Simulation summary

compound; case; theory; remark; absolute IR intensity A per cell (E-field perpendicular to the surface) [km/mol]
Q³ α-cristobalite SiO2(101) surface (4.9 SiOH nm⁻²); band of the torsion of OH bonded to Si (one mode per cell) at the reacting site before the step O-HfCl3* + tBuOH → O-HfCl2(OtBu)* + HCl (earlier: HfCl4 binds at O-H and loses Cl as HCl), supercell cross-section 1.6 nm²; GGA-PBEsol; not checked against measurements; 4.5